First-principles data

ωB97M-V//ωB97X-D3(BJ) gives the gas-phase reaction HN(CH3)2 + SiCl(OSiH3)3 → HCl + Si(OSiH3)3(N(CH3)2) (second reactant: a molecular model of a chloride; surface modeled: silica) (remark: not checked against measurements) a 298 K reaction enthalpy of 24.6 kJ mol⁻¹, a reaction free energy ΔG at 100 °C and 1 bar of 37.8 kJ mol⁻¹, a reaction free energy ΔG at 200 °C and 1 bar of 41.1 kJ mol⁻¹, a reaction free energy ΔG at 300 °C and 1 bar of 44.3 kJ mol⁻¹ and a reaction free energy ΔG at 400 °C and 1 bar of 47.3 kJ mol⁻¹.
ωB97M-V//PBE0-D3(BJ) gives the gas-phase reaction As(iPr)3 → AsH(iPr)2 + propene (remark: not checked against measurements) a ΔH_298K for the reaction of 88.4 kJ mol⁻¹, a Gibbs energy change on reaction at 298 K and 1 bar of 33 kJ mol⁻¹, a Gibbs energy change on reaction at 500 K and 1 bar of -6 kJ mol⁻¹ and a Gibbs energy change on reaction at 700 K and 1 bar of -43 kJ mol⁻¹.
r2SCAN-D4//ωB97X-D3(BJ) gives the gas-phase ligand exchange MoO2I2 + SiH3N(CH3)2 → MoO2(N(CH3)2)I + SiH3I (remark: not checked against measurements) a 298 K reaction enthalpy of -22.1 kJ mol⁻¹.
optB88-vdW//PBE0-D3(BJ) gives the gas-phase reaction BH2Br → BH + HBr (remark: not checked against measurements) a ΔH_298K of reaction of 438.1 kJ mol⁻¹.
r2SCAN-D4//PBE0-D3(BJ) predicts that the gas-phase reaction cyclo[C(CCH)CHCHCHCHCH] → cyclo[C(CCH)CHCCCHCH] + H2 (remark: not checked against measurements) has a ΔH_298K of reaction of 398.0 kJ mol⁻¹.
ωB97M(2)//PBE0-D3(BJ) gives the gas-phase reaction Rh(thd)(cod) + NH3 → Rh(NH2)(cod) + Hthd (cod: 1,5-cyclooctadiene, thd: 2,2,6,6-tetramethyl-3,5-heptanedionato) (remark: not checked against measurements) a ΔH_298K for the reaction of 190.0 kJ mol⁻¹.
PBE0-D3(BJ)//ωB97X-D3(BJ) gives the gas-phase reaction WF6 + Si(OH)(NH2)3 → W(OSi(NH2)3)F5 + HF (second reactant: a molecular model of a silanol on nitride; surface modeled: silicon nitride) (remark: not checked against measurements) a 298 K reaction enthalpy of -34.0 kJ mol⁻¹.
PW6B95-D3(BJ)//ωB97X-D3(BJ) gives the abstraction reaction RhCl3 + CH3 → RhCl2 + CH3Cl in the gas phase (remark: the same calculation in ωB97M-V missed its lab check on transition metals' reaction enthalpies; a ground state's spin is unsure) a 298 K reaction enthalpy of -157.2 kJ mol⁻¹.